Simulation summary

According to r2SCAN, Rb2TiTeO6 [R3, No. 146] has a u_rms of Rb along c at 298 K of 0.111 Å, a root-mean-square displacement of rubidium perpendicular to the c axis at 298 K of 0.116 Å, a u_rms of Ti along c at 298 K of 0.100 Å, a root-mean-square displacement of titanium perpendicular to the c axis at 298 K of 0.070 Å, a u_rms of Te along c at 298 K of 0.085 Å and a root-mean-square displacement of tellurium perpendicular to the c axis at 298 K of 0.066 Å.
According to r2SCAN+rVV10, LiAlP2S6 [C2/c, No. 15] has an RMS atomic displacement (P, a axis, 298 K) of 0.084 Å, an rms displacement u_rms of P along [010] at T = 298 K of 0.084 Å, a u_rms of P along c at 298 K of 0.115 Å, an RMS atomic displacement (S, a axis, 298 K) of 0.110 Å, an rms displacement u_rms of S along [010] at T = 298 K of 0.099 Å and a u_rms of S along c at 298 K of 0.119 Å.
At the r2SCAN level, SrAu2F8 [I-4, No. 82] shows a u_rms of Sr along c at 298 K of 0.145 Å, a root-mean-square displacement of strontium perpendicular to the c axis at 298 K of 0.128 Å, a u_rms of Au along c at 298 K of 0.125 Å, a root-mean-square displacement of gold perpendicular to the c axis at 298 K of 0.128 Å, a u_rms of F along c at 298 K of 0.182 Å and a root-mean-square displacement of fluorine perpendicular to the c axis at 298 K of 0.168 Å.
At the r2SCAN level, MnRhTiSe4 [Cm, No. 8] shows an RMS atomic displacement (Ti, a axis, 298 K) of 0.093 Å, an rms displacement u_rms of Ti along [010] at T = 298 K of 0.094 Å, a u_rms of Ti along c at 298 K of 0.084 Å, an RMS atomic displacement (Se, a axis, 298 K) of 0.093 Å, an rms displacement u_rms of Se along [010] at T = 298 K of 0.087 Å and a u_rms of Se along c at 298 K of 0.088 Å.
According to r2SCAN, La2Pd2AsPO2 [P4mm, No. 99] has a u_rms of P along c at 298 K of 0.109 Å, a root-mean-square displacement of phosphorus perpendicular to the c axis at 298 K of 0.094 Å, a u_rms of O along c at 298 K of 0.096 Å and a root-mean-square displacement of oxygen perpendicular to the c axis at 298 K of 0.080 Å.
At the r2SCAN level, SrGa2As2O7 [R32] shows a u_rms of O along c at 298 K of 0.137 Å and a root-mean-square displacement of oxygen perpendicular to the c axis at 298 K of 0.143 Å.
According to r2SCAN, Ca2ScAlS5 [Cmc21, No. 36] has an RMS atomic displacement (Al, a axis, 298 K) of 0.081 Å, an rms displacement u_rms of Al along [010] at T = 298 K of 0.100 Å, a u_rms of Al along c at 298 K of 0.092 Å, an RMS atomic displacement (S, a axis, 298 K) of 0.088 Å, an rms displacement u_rms of S along [010] at T = 298 K of 0.097 Å and a u_rms of S along c at 298 K of 0.097 Å.
At the r2SCAN level, clinopyroxene NaInGe2O6 shows an RMS atomic displacement (Na, a axis, 298 K) of 0.162 Å, an rms displacement u_rms of Na along [010] at T = 298 K of 0.118 Å, a u_rms of Na along c at 298 K of 0.127 Å, an RMS atomic displacement (In, a axis, 298 K) of 0.071 Å, an rms displacement u_rms of In along [010] at T = 298 K of 0.075 Å and a u_rms of In along c at 298 K of 0.070 Å.